Au$_3$Sb$_2$ in R-3m, No. 166 by DFT (r2SCAN) -> lattice constant a 4.005 Å, lattice parameter c 24.23 Å, calculated density 12.36 g/cc, average nearest-neighbor distance 2.804 Å, minimum interatomic distance 2.785 Å
NbWSi$_3$C$_5$ in P3m1, No. 156, C-site B (site 4 of 5), 1 in 20 by DFT (r2SCAN) -> electronic density of states near the Fermi level (within about 0.4 eV) 0.273 states/eV per atom
ordered GaSe$_{0.5}$S$_{0.5}$ in R3m, No. 160, S-site P, 1 in 7 by DFT (LDA) (remark: doubtful: it includes the strain energy of another functional's geometry) -> substitutional energy 1.65 eV
V2MoMn in P4/mmm, neutral Mo vacancy, 32-atom cell, from the pure elements by hybrid DFT (HSE06) (remark: doubtful: it includes the strain energy of another functional's geometry) -> defect formation enthalpy ΔH$_f$ 3.27 eV
BaLa$_2$S$_4$ in I-42d, No. 122, S-site Sb, 1 in 16 by DFT (LDA) (remark: doubtful: it includes the strain energy of another functional's geometry) -> substitutional energy 3.63 eV
SrFeO$_2$Cl in C2/m, No. 12, (010)-oriented surface, 7.8 Å film by HSE12s (remark: not the ground state) -> E$_{vac}$ − E$_{CBM}$ 2.30 eV
HgInPSe in R3m, No. 160, In-site Ga, 25% Ga by rev-vdW-DF2 -> calculated energy gap between occupied and unoccupied states 0.000 eV
BaSr2Ca3 in P4/mmm, neutral N interstitial, 24-atom cell by r2SCAN+SOC -> electronic density of states near the Fermi level (within about 0.4 eV) 1.282 states/eV per atom
Hf3Ta4NbC8 in Cm, N substituting for C (site 2 of 8), 1 in 24 by hybrid DFT (HSE06) -> electronic density of states near the Fermi level (within about 0.4 eV) 0.230 states/eV per atom
bismuth indate (BiInO$_3$) in R3c, No. 161, (11-20)-oriented surface, 8.8 Å film by hybrid DFT (HSE06) -> E$_{vac}$ − E$_{CBM}$ 3.15 eV
D88 pentatitanium trisilicide, Ti-site Sb (15-fold site), 1 in 20 by hybrid DFT (HSE06) -> electronic density of states near the Fermi level (within about 0.4 eV) 0.469 states/eV per atom
BaIrAlO6 in P312, (11-20) surface, 5.1 Å film by r2SCAN+D3(BJ) -> surface energy per unit area 0.73 J m-2
In$_2$GaP$_2$Sb in Cm, No. 8, (010)-oriented surface, 8.4 Å film by HSE12s (remark: doubtful: it includes the strain energy of another functional's geometry) -> surface energy per unit area 0.53 J m-2
Ga2BN3 in Imm2, neutral N vacancy (next to 1 B), 30-atom cell, from the pure elements by hybrid DFT (HSE06) (remark: doubtful: it includes the strain energy of another functional's geometry) -> defect formation enthalpy ΔH$_f$ 3.68 eV
Mg2YPt9 in P4/mmm, In substituting for Mg, 1 in 4 by DFT (PBEsol) -> substitutional energy 0.72 eV
InSb$_3$Se$_6$ in P2$_1$/m, No. 11, (010)-oriented surface, 6.1 Å film by DFT (PBEsol) -> average nearest-neighbor distance 2.569 Å, film thickness t from the outermost nuclear positions 4.263 Å, minimum interatomic distance 2.459 Å
Sc$_2$HfRh$_9$ in P4/mmm, No. 123, Sc-site Zr, 1 in 8 by DFT (PBEsol) -> substitutional energy -0.40 eV
Cu$_2$CdO$_4$ in I4$_1$/a, No. 88, O-site Se, 12.5% Se by hybrid DFT (HSE06) -> lattice constant a 6.023 Å, lattice parameter c 9.440 Å, average bond length at the dopant site (2 nearest neighbors) 2.250 Å, relative change in volume per atom 14.10 %
WMn$_2$Al in Fm-3m, No. 225, (110)-oriented surface, 4.1 Å film by DFT (PBEsol) -> average nearest-neighbor distance 2.444 Å, film thickness t from the outermost nuclear positions 2.646 Å, minimum interatomic distance 2.402 Å
Mg$_4$ZrZn$_5$ in P4/mmm, No. 123 by DFT (r2SCAN) (remark: doubtful) -> electronic density of states near the Fermi level (within about 0.2 eV) 0.302 states/eV per atom
Hf$_6$VSb$_2$ in P-62m, No. 189 by MACE-MPA-0 (machine-learned potential) -> volume 21.2 Å3/atom
Cr$_2$Co$_5$NiS$_8$ in I-4m2, No. 119 by DFT (PBEsol) -> formation energy from the elements -0.55 eV atom⁻¹
NiSe$_2$V$_2$O$_{10}$ in P-1, No. 2, neutral antisite Ni on the Se sublattice, 30-atom cell, from the pure elements by DFT (LDA) (remark: doubtful: it includes the strain energy of another functional's geometry) -> defect formation enthalpy ΔH$_f$ 0.95 eV
Cu$_2$SiSe$_3$ in Cmc2$_1$, No. 36 by SCAN0 -> calculated E$_{gap}$ 2.62 eV